MgO, Ti–F complex (Ti_Mg–F_O), energetically preferred configuration in each charge state; HSE06 (remark: the pair may not be bound; not checked against measurements); (2+/+) level relative to the valence band maximum 4.26 eV; pressure coefficient of the energy separation from the VBM up to the (+2/+1) level -4 meV/GPa; pressure coefficient of E_C − ε(+2/+1) 68 meV/GPa
amorphous SiO2 with a surface OH density of 4.1 nm⁻², band of the bend of OH bonded to Si (the 3rd highest in wavenumber of 3 such; one mode per cell) at the reacting site before the step O-H* + O-Si(nPr)Cl2* → (O)2Si(nPr)Cl* + HCl (earlier: Si(nPr)Cl3 binds at O-H and loses Cl as HCl), simulation cell of 1.5 nm²; rev-vdW-DF2 (remark: not checked against measurements; one small patch, and a learned potential made the glass); out-of-plane IR intensity per cell 23 km/mol
Si(110):H, band of the bend of SiH bonded to Ge and two Si (2 modes per cell) at the reacting site after the step H* + H* → H2(g) (at two bonded surface atoms (Si-H and Ge-H)), simulation cell of 1.3 nm²; PBEsol (remark: not checked against measurements; the product may have lower forms); out-of-plane IR intensity per cell 0.9 km/mol
monoclinic ZrO2 (space group P21/c), Pt-for-Zr substitution, total magnetic moment 1 μB for q = -3 and 0 μB for q = -4, metastable configuration at q = -3; r2SCAN (remark: it has rearranged away from the named sites; one charge is never the lowest (negative U)); mass-weighted lattice relaxation ΔQ between the -3 and -4 charge states 5.02 amu^½ Å; max. atomic displacement, -3/-4 0.36 angstrom